Simulation summary

crystal; functional; remark; result
cubic HfN(100) grown on rhombohedral SnSb2Te4(0001); r2SCAN+rVV10; this method failed a lab check: work of separation; work of separation 1.08 J/m²
trigonal La2O3(01-11) grown on SnSe(100) [Pnma]; r2SCAN+rVV10; -; "work of separation 0.575 J/m²; shortest distance across 2.15 Å; interface dipole -0.996 eV"
cubic RuAl(100) grown on monoclinic HfO2(11-1); r2SCAN+rVV10; this method failed a lab check: work of separation; work of separation 2.07 J/m²
hexagonal Ti(10-11) grown on cubic LiBr(100); r2SCAN+rVV10; this method failed a lab check: work of separation; work of separation 0.689 J/m²
hexagonal LaZn5(10-10) grown on tetragonal InGaP2(112) [zincblende (110)]; r2SCAN+rVV10; this method failed a lab check: work of separation; work of separation 1.96 J/m²
F-43m ZnSe(110) on Amm2 KNbO3(100), fit 4; r2SCAN+rVV10; -; "work of separation 0.431 J/m²; shortest distance across 2.03 Å; interface dipole 2.89 eV"
face-centered cubic Pd(111) grown on cubic CaO(100); r2SCAN+rVV10; this method failed a lab check: work of separation; work of separation 1.27 J/m²
Ni(001)/scheelite-structured CaWO4(112) interface; r2SCAN+rVV10; this method failed a lab check: a work of adhesion's change between two substrates; "work of separation 1.07 J/m²; work of adhesion (at most twice the metal's surface energy) 1.07 J/m²; contact angle 129 degrees"